First-principles data

According to DFT (PBEsol), an arsenic-for-indium substitution (As_In) in Ti2InN MAX phase (12.5% As) has a near-Fermi-level density of states (DOS, window half-width ≈ 0.4 eV) of 0.551 states/eV per atom.
At the AM05 level, a neutral Sr vacancy in Sr2CaZn9 in C2/m (36-atom cell) shows a near-Fermi-level density of states (DOS, window half-width ≈ 0.4 eV) of 0.473 states/eV per atom.
According to DFT (r2SCAN), CaGa2Sn in P4/mmm has a near-Fermi-level density of states (DOS, window half-width ≈ 0.4 eV) of 0.443 states/eV per atom.
According to hybrid DFT (HSE06), Hf3Zr3NbN7 in Cm has a near-Fermi-level density of states (DOS, window half-width ≈ 0.4 eV) of 0.271 states/eV per atom.
According to optB88-vdW, SrAg2Al2 in Cmme has a near-Fermi-level density of states (DOS, window half-width ≈ 0.4 eV) of 0.498 states/eV per atom.
According to HISS, a tungsten-for-molybdenum substitution (W_Mo) in Mo2Ru3Ni in P-6m2 (25% W) has a near-Fermi-level density of states (DOS, window half-width ≈ 0.4 eV) of 0.601 states/eV per atom and a spin polarization near EF of -3.12 %.
At the hybrid DFT (HSE06) level, ScZrRuIr in Imm2 shows a near-Fermi-level density of states (DOS, window half-width ≈ 0.4 eV) of 0.192 states/eV per atom.
At the SOGGA level, SrMg2ScAu4 in R-3m shows a near-Fermi-level density of states (DOS, window half-width ≈ 0.4 eV) of 0.534 states/eV per atom.
According to hybrid DFT (HSE06), TaWSiC3 in Cm has a near-Fermi-level density of states (DOS, window half-width ≈ 0.4 eV) of 0.281 states/eV per atom.
According to DFT (PBEsol), Au2LiPO4 in I-4 has a near-Fermi-level density of states (DOS, window half-width ≈ 0.4 eV) of 0.429 states/eV per atom and a maximum zone-centre vibrational frequency of the computational cell of 934.2 cm⁻¹.
At the hybrid DFT (HSE06) level, a sheet of ZrReSe4 shows a near-Fermi-level density of states (DOS, window half-width ≈ 0.4 eV) of 0.311 states/eV per atom.
At the HSEsol level, a manganese-for-chromium substitution (Mn_Cr) in Ti2CrIr in P4/mmm (25% Mn) shows a near-Fermi-level density of states (DOS, window half-width ≈ 0.4 eV) of 0.328 states/eV per atom and a spin polarization near EF of -71.00 %.
According to GFN1-xTB (tight binding), TiMoS2Se2 in P3m1 (remark: doubtful: it relaxed to a cell whose proportions differ from the given one's by over 8%) has a near-Fermi-level density of states (DOS, window half-width ≈ 0.4 eV) of 0.540 states/eV per atom.
According to DFT (PBEsol), neutral antisite magnesium on the platinum sublattice (Mg_Pt) (next to 4 Mg and 5 Sc) in MgSc3Pt2 in Pmc21 (24-atom cell) has a near-Fermi-level density of states (DOS, window half-width ≈ 0.4 eV) of 0.806 states/eV per atom.
According to r2SCAN+rVV10, ScNiAl4 in P21/m has a near-Fermi-level density of states (DOS, window half-width ≈ 0.4 eV) of 0.300 states/eV per atom.
According to DFT (PBEsol), Zr substituting for Sn in δ-AuSn in P63/mmc (1 in 16) has a near-Fermi-level density of states (DOS, window half-width ≈ 0.4 eV) of 0.418 states/eV per atom.